Calculated properties

optB88-vdW predicts that hafnium zirconate (HfZrO4) in I41/a, no. 88 (+1.5% [001] uniaxial strain, lateral dimensions fixed) has a hole effective mass (harmonic mean over directions) of 1.264 m₀. rev-vdW-DF2 predicts that Sn3S2Se in C2/m (+1% uniaxial strain along [001]) (remark: doubtful: the gap is so narrow that the bands may be inverted) has a hole effective mass (harmonic mean over directions) of 0.113 m₀. DFT-PBE predicts that Li2NbO6Ta in R-3, no. 148 has a hole effective mass (harmonic mean over directions) of 1.758 m₀. MS2 predicts that zinc-blende tin monocarbide in F-43m, no. 216 has a hole effective mass (harmonic mean over directions) of 0.154 m₀. PBEsol+D3(BJ) predicts that Al4As3P in Pmm2, no. 25 (biaxial ε_∥ = +1%, (001) plane) has a hole effective mass (harmonic mean over directions) of 0.273 m₀, an elastic strain energy of 1.482 meV/atom and an average in-plane stress (σ_xx + σ_yy)/2 (tensile > 0) of 1.098 GPa. rev-vdW-DF2 predicts that a sheet of Ge2SeTe (+3% biaxial strain in its plane) has a hole effective mass (harmonic mean over directions) of 0.305 m₀, an elastic strain energy of 12.32 meV/atom and a mean in-plane stress (σ_xx + σ_yy)/2 (negative in compression) of 2.876 N/m. DFT-PBEsol predicts that Cd3S3SeZn in Pm, no. 6 (+2.25% [010] uniaxial strain) has a hole effective mass (harmonic mean over directions) of 0.318 m₀, an elastic strain energy of 1.867 meV/atom and a uniaxial stress σ (positive in tension) of 1.185 GPa. DFT-PBEsol predicts that a 2D sheet of Bi3SbTe6 (remark: doubtful) has a hole effective mass (harmonic mean over directions) of 0.438 m₀. DFT (r2SCAN) predicts that HfO8Ti2V in Cm, no. 8 (remark: doubtful) has a hole effective mass (harmonic mean over directions) of 5.623 m₀. DFT-PBE predicts that LuO7Si2Y in C2, no. 5 (biaxial ε_∥ = -1.6%, (001) plane) (remark: doubtful) has a hole effective mass (harmonic mean over directions) of 2.829 m₀. mBJ predicts that β-lithium metagallate (biaxially strained by +1% in the (010) plane, cell otherwise fixed) has a hole effective mass (harmonic mean over directions) of 1.633 m₀. TASK gives hexagonal gallium monophosphide a hole effective mass (harmonic mean over directions) of 0.312 m₀. Measurements on GaP (F-43m) find a hole mass of 0.5 m_e (298 K). GFN1-xTB (tight binding) gives SSe7W4 in Pm, no. 6 (biaxial ε_∥ = -0.5%, (001) plane) a hole effective mass (harmonic mean over directions) of 0.840 m₀, an elastic strain energy of 0.596 meV/atom and an average in-plane stress (σ_xx + σ_yy)/2 (tensile > 0) of -1.050 GPa. DFT-PBE predicts that O6PPb2Ta in Amm2, no. 38 has a hole effective mass (harmonic mean over directions) of 0.874 m₀. GLLB-SC gives Sr2CP2Cl2 in C2/m (-3% biaxial strain in the (001) plane) a hole effective mass (harmonic mean over directions) of 1.001 m₀. TPSS predicts that Cs3SbAsBr9 in P3m1 has a hole effective mass (harmonic mean over directions) of 1.476 m₀.